Computed values

* Zr$_{2}$Co$_{3}$Ge$_{4}$ (Cmce, #64): r2SCAN, from the optical spectrum free-carrier plasma energy 2.23 eV
* BaMg$_{5}$Sb$_{4}$ (P-3m1, #164): r2SCAN+rVV10 lattice contribution to the thermal conductivity at 300 K, maximized over direction (Boltzmann equation, r2SCAN functional) 1.38 W/mK
* GeP$_{2}$Se$_{6}$ (R3, #146): r2SCAN+rVV10 volumetric mass density 4.53 g/cm^3, decomposition energy ΔE$_{d}$ (compound minus competing phases) 5 meV per atom, atomization energy per atom 3.17 eV/atom
* sodium carbodiimide (Na$_{2}$CN$_{2}$) (C2/m, #12): Boltzmann equation in r2SCAN wave-like tunneling fraction of the lattice thermal conductivity at 300 K from the Boltzmann transport equation with r2SCAN 5.95 %, ratio of largest to smallest principal lattice thermal conductivity at 300 K from the phonon Boltzmann equation at the r²SCAN level 1.51, κ$_{lat}$ along the lowest-conductivity axis (T = 300 K, BTE, r²SCAN) 4.17 W/mK, average relative linewidth ⟨Γ/ω⟩ at 300 K from the r2SCAN phonon Boltzmann equation 3.02 %, average κ$_{L}$ (r2SCAN, 300 K) 5.36 W/mK
* antiperovskite Ti$_{3}$TlC: r2SCAN flat-surface solar absorptance 50 %, light transmittance τ$_{v}$ of a layer of thickness 200 nm under daylight illumination 0.00 %, plasmonic quality factor −ε$_{1}$/ε$_{2}$ at 555 nm 0.00, spectral reflectance at 555 nm 50 %
* Y3Ga5O12 (Ia-3d): HSE06 (remark: without LO-TO splitting) maximum zone-center phonon frequency (no LO-TO splitting) 758 1/cm
* Ra$_{3}$Mo$_{2}$O$_{9}$ (R-3c, #167), temperature: 900, bands: hse06, carriers: electrons, doping: 19: r2SCAN's bands fitted to HSE06's (without spin-orbit coupling) HSE06 bandgap used in the calculation 4.20 eV
* thortveitite-type indium pyrosilicate: r2SCAN+rVV10 total magnetic moment per atom 0.00 μB per atom
* Sr$_{2}$Ir$_{2}$Ge (Immm, #71): r2SCAN enthalpy of formation -0.47 eV/atom
* Sc$_{3}$NS$_{3}$ (Pnma, #62): r2SCAN lattice contribution to the thermal conductivity at 300 K, maximized over direction (Boltzmann equation, r2SCAN functional) 5.91 W/mK
* IrCuAl$_{2}$ (Fm-3m, #225): phonons alone in r2SCAN, at 300 K r2SCAN electron mean free path at 300 K 9.9 nm
* BaRh2Ga2 (Fddd): r2SCAN hyperbolic window width ΔE 0.00 eV, C*$_{ab}$ 8, CIELAB lightness 78, red–green coordinate a* -1, b* (yellowness/blueness) 8, flat-surface solar absorptance 47 %